First-principles data

When AlB2-type niobium diboride is calculated with PET-OMAD-S (machine-learned potential), the B0 is 253 GPa.
When Al2AsP [P-6m2, #187] (SL with (m, n) = (1, 1)) is calculated with OFR2, the heat of formation is -0.34 eV atom⁻¹.
When Zn2RbCsSbP [P-3m1, #164] (SL with (m, n) = (2, 2)) is calculated with PET-OMat-S (machine-learned potential), the Hill shear modulus is 17.53 GPa, the VRH-averaged elastic modulus E is 43.13 GPa, the elastic stiffness constant C11 is 72.48 GPa, the elastic stiffness constant C12 is 19.41 GPa, the elastic stiffness constant C13 is 8.70 GPa and the elastic stiffness constant C33 is 37.08 GPa.
We ran LDA on AlZr3C [Pm-3m, #221] (remark: doubtful: it includes the strain energy of another functional's geometry) and found that its heat of formation is -0.56 eV atom⁻¹.
When GaInAg2O4 [P2/m, #10] (SL with (m, n) = (1, 1)) is calculated with mBEEF, the electron effective mass m* is 0.32 m_e.
We ran HSE06 on D022 niobium trialuminide [I4/mmm, #139] and found that its N(E) within ~0.4 eV of EF is 0.130 states/eV per atom.
When In3Ir2 [P-3m1, #164] is calculated with r²SCAN, the lattice parameter a is 4.510 Å, the lattice parameter c is 5.516 Å, the mass density is 12.46 g/cc, the average distance from each atom to its closest neighbor is 2.725 Å and the average distance d_avg from In to the 6 nearest atoms is 2.810 Å.
We ran r²SCAN on C49 hafnium digermanide and found that its heat of formation is -0.48 eV atom⁻¹.
We ran r²SCAN on Ag2AuPt [R-3m, #166] (SL with (m, n) = (2, 2)) and found that its calculated E_gap is 0.00 eV.
We ran WC on BiSbTe2Se2 [C2/m, #12] (SL with (m, n) = (2, 2)) (remark: doubtful: the gap is so narrow that the bands may be inverted) and found that its mh* (harmonic average over directions) is 0.132 m_e.
When Pt2Co2Ru2NbTa [Pmmm, #47] (SL with (m, n) = (1, 1)) is calculated with PBEsol, the N(E) within ~0.4 eV of EF is 0.785 states/eV per atom.
When BaSrCaMgCd2Sb2As2 [Cm] (1 + 1 superlattice) is calculated with MACE-MPA-0 (machine-learned potential), the average volume per atom is 29.2 Å³/atom.